{"compound": "(110) B2 GaRh surface", "space_group": "Pm-3m, no. 221", "system": "4.2 Å slab", "method": "GGA-PBEsol", "electron work function [eV]": 4.88}
{"compound": "OsOCl2", "space_group": "Immm, no. 71", "system": "free-standing 2D crystal, 2 layers thick", "method": "rVV10", "remark": "doubtful", "electron work function [eV]": 5.19}
{"compound": "AgAl", "system": "(100) film, about 9 Å thick ({110} on the underlying cubic axes), with In for the outermost Al", "method": "HSE", "electron work function [eV]": 4.03}
{"compound": "(100) ZnNi4 surface", "space_group": "I4/m, no. 87", "system": "8.3 Å slab", "method": "optPBE-vdW", "electron work function [eV]": 4.70}
{"compound": "(100) Ga2AuPt2 surface", "space_group": "P4/mbm, no. 127", "system": "14.8 Å slab", "method": "DFT-LDA", "electron work function [eV]": 5.08}
{"compound": "SmCoGe", "system": "(100) film, about 11 Å thick, with Si for the outermost Ge", "method": "GGA-PBEsol", "remark": "doubtful", "electron work function [eV]": 4.38}
{"compound": "(101) MoZr5 surface", "space_group": "P4/mmm, no. 123", "system": "12.7 Å slab", "method": "r²SCAN+SOC", "remark": "doubtful: the cells may differ in a second way, such as a distortion that only some of them made, so their differences needn't come from the stated change", "electron work function [eV]": 3.37}
{"compound": "PdPtBa2", "system": "(100)-oriented slab, ~11 Å thick, indexed on the ordered crystal's axes", "method": "MS0", "electron work function [eV]": 2.46}
{"compound": "(11-20) SnInY4C2 surface", "space_group": "P-6m2, no. 187", "system": "3.6 Å slab", "method": "r²SCAN", "remark": "doubtful", "electron work function [eV]": 2.35}
{"compound": "Pd2YSb", "system": "(11-20)-oriented slab, around 11 Å in thickness, indices relative to the ordered structure's axes, outermost Pd exchanged for Ni", "method": "r²SCAN", "electron work function [eV]": 3.89}
{"compound": "(110) CuY3 surface", "space_group": "P4/mmm, no. 123", "system": "9.8 Å slab", "method": "r²SCAN", "electron work function [eV]": 2.87}
{"compound": "(10-10) InPd3Hf2 surface", "space_group": "P-3m1, no. 164", "system": "4.0 Å slab", "method": "HSE", "electron work function [eV]": 3.92}